First-principles data

formula; method; result
P63/mmc Ti2AlC(0001) on Pnma YFeO3(110); r²SCAN+rVV10; d_min (film–substrate) 1.94 angstrom
P63/mmc Cr2AlC(0001) on Aea2 Si2CN4(100); r²SCAN+rVV10; "d_min (film–substrate) 1.99 angstrom; interface dipole potential step ΔV -0.08 eV"
hexagonal BN(0001) with a cubic Nb3Pt(111) overlayer; r²SCAN+rVV10; "d_min (film–substrate) 2.37 angstrom; interface dipole potential step ΔV 0.95 eV"
cubic ZnSe(110) with an orthorhombic IrSi(010) overlayer; r²SCAN+rVV10; "d_min (film–substrate) 2.43 angstrom; interface dipole potential step ΔV 0.32 eV"
rhombohedral KSmS2(0001) with a hexagonal Nb2GaC(0001) overlayer; r²SCAN+rVV10; "d_min (film–substrate) 3.60 angstrom; interface dipole potential step ΔV 2.48 eV"
tetragonal Cu2ZnGeS4(110) with a trigonal PtSe2(0001) overlayer; r²SCAN+rVV10; "d_min (film–substrate) 2.35 angstrom; interface dipole potential step ΔV -0.30 eV"
monoclinic Gd3BiO3(20-1) with a hexagonal YGa2(11-20) overlayer; r²SCAN+rVV10; "d_min (film–substrate) 2.62 angstrom; interface dipole potential step ΔV -0.07 eV"
cubic KHgF3(110) with a tetragonal FePt(100) overlayer; r²SCAN+rVV10; "d_min (film–substrate) 2.01 angstrom; interface dipole potential step ΔV -1.31 eV"
monoclinic Y2SiO5(20-1) with a tetragonal TiSb2(101) overlayer; r²SCAN+rVV10; "d_min (film–substrate) 1.86 angstrom; interface dipole potential step ΔV 0.91 eV"
Pm-3m TiIr3(100) on I41/a BaWO4(001); r²SCAN+rVV10; "d_min (film–substrate) 1.98 angstrom; interface dipole potential step ΔV 1.09 eV"
rhombohedral Ba2NF(0001) with a cubic V3Ge(111) overlayer; r²SCAN+rVV10; "d_min (film–substrate) 1.92 angstrom; interface dipole potential step ΔV 1.33 eV"
cubic AlP(110) with a cubic AuZn(110) overlayer; r²SCAN+rVV10; "d_min (film–substrate) 2.39 angstrom; interface dipole potential step ΔV 0.16 eV"
rhombohedral RbNdSe2(10-11) with a monoclinic NbAs2(20-1) overlayer; r²SCAN+rVV10; "d_min (film–substrate) 2.48 angstrom; interface dipole potential step ΔV 1.72 eV"
cubic ScNiSb(110) with a trigonal Ta2C(01-11) overlayer; r²SCAN+rVV10; "d_min (film–substrate) 1.93 angstrom; interface dipole potential step ΔV 0.57 eV"
hexagonal LaSeF(10-12) with an orthorhombic YSi(010) overlayer; r²SCAN+rVV10; "d_min (film–substrate) 2.22 angstrom; interface dipole potential step ΔV -0.54 eV"
monoclinic AlGa3N4(010) [wurtzite (11-20)] with a cubic CoGa(110) overlayer; r²SCAN+rVV10; "d_min (film–substrate) 2.02 angstrom; interface dipole potential step ΔV 0.44 eV"
monoclinic PbTi3O7(001) with a cubic Al(111) overlayer; r²SCAN+rVV10; "d_min (film–substrate) 1.73 angstrom; interface dipole potential step ΔV 0.50 eV"
cubic InSb(111)A with a trigonal Ta2C(0001) overlayer; r²SCAN+rVV10; "d_min (film–substrate) 2.77 angstrom; interface dipole potential step ΔV 0.73 eV"
tetragonal Bi2MgO6(110) with a cubic Au(110) overlayer; r²SCAN+rVV10; "d_min (film–substrate) 2.12 angstrom; interface dipole potential step ΔV -1.81 eV"
rhombohedral BaSnF6(11-20) with an orthorhombic RuB2(001) overlayer; r²SCAN+rVV10; "d_min (film–substrate) 2.27 angstrom; interface dipole potential step ΔV -0.03 eV"
cubic Mg2Sn(111) with a tetragonal CoPt(101) overlayer; r²SCAN+rVV10; "d_min (film–substrate) 2.57 angstrom; interface dipole potential step ΔV 1.76 eV"
monoclinic Te2O5(10-1) with a hexagonal TaSi2(0001) overlayer; r²SCAN+rVV10; "d_min (film–substrate) 1.65 angstrom; interface dipole potential step ΔV -0.91 eV"
hexagonal YCuO2(10-10) with a tetragonal MnIr(110) overlayer; r²SCAN+rVV10; "d_min (film–substrate) 1.93 angstrom; interface dipole potential step ΔV 1.06 eV"
tetragonal CaMoO4(112) with a cubic NiAl(110) overlayer; r²SCAN+rVV10; "d_min (film–substrate) 1.86 angstrom; interface dipole potential step ΔV 0.83 eV"
I4/mcm Pt3Ge(101) on P42/mnm TiO2(101); r²SCAN+rVV10; "d_min (film–substrate) 1.90 angstrom; interface dipole potential step ΔV 0.66 eV"
tetragonal Ag2ZnSnS4(103) with a hexagonal SrAg5(0001) overlayer; r²SCAN+rVV10; "d_min (film–substrate) 2.47 angstrom; interface dipole potential step ΔV -1.35 eV"
monoclinic As2Se3(010) with a cubic SrTl(100) overlayer; r²SCAN+rVV10; "d_min (film–substrate) 2.80 angstrom; interface dipole potential step ΔV -1.70 eV"
cubic BP(111)B with a monoclinic Ni5Ge3(001) overlayer; r²SCAN+rVV10; "d_min (film–substrate) 1.94 angstrom; interface dipole potential step ΔV -0.56 eV"
orthorhombic AgCuS(001) with a hexagonal Ti(0001) overlayer; r²SCAN+rVV10; "d_min (film–substrate) 2.35 angstrom; interface dipole potential step ΔV -0.12 eV"
orthorhombic InS(101) with an orthorhombic Ir3Si4(100) overlayer; r²SCAN+rVV10; "d_min (film–substrate) 2.19 angstrom; interface dipole potential step ΔV 0.66 eV"
orthorhombic GeSe(100) with a cubic YSb(100) overlayer; r²SCAN+rVV10; "d_min (film–substrate) 2.83 angstrom; interface dipole potential step ΔV -0.34 eV"
rhombohedral Zn2SiO4(21-31) with a cubic YNi2(111) overlayer; r²SCAN+rVV10; "d_min (film–substrate) 2.19 angstrom; interface dipole potential step ΔV -1.49 eV"